DFT results

r²SCAN gives stannite-type Cu2HgSnSe4 (element: Cu) a frequency of the softest of the zone-centre optic and cell-doubling modes calculated with r2SCAN of 28 cm-1.

r²SCAN predicts that BaInPbH [P3m1] (element: Ba) has a frequency of the softest of the zone-centre optic and cell-doubling modes calculated with r2SCAN of 32 cm-1.

r²SCAN predicts that orthorhombic AgTaS3 [Cmcm] has a frequency of the softest of the zone-centre optic and cell-doubling modes calculated with r2SCAN of 22 cm-1.

r²SCAN predicts that Cu2ZnSiO4 [C222] (element: Cu) has a frequency of the softest of the zone-centre optic and cell-doubling modes calculated with r2SCAN of 39 cm-1.

r²SCAN gives rhombohedral NaAcTe2 [R-3m] (element: Na) a frequency of the softest of the zone-centre optic and cell-doubling modes calculated with r2SCAN of 24 cm-1.

r²SCAN gives chalcopyrite AgGaSe2 [I-42d] (element: Ag) a frequency of the softest of the zone-centre optic and cell-doubling modes calculated with r2SCAN of 25 cm-1.

r²SCAN gives tetragonal Ag2GaTe2I [I-4m2] (element: Ag) a frequency of the softest of the zone-centre optic and cell-doubling modes calculated with r2SCAN of 16 cm-1.

r²SCAN gives cubic Cs2KIrBr6 [Fm-3m] (element: Cs) a frequency of the softest of the zone-centre optic and cell-doubling modes calculated with r2SCAN of 11 cm-1.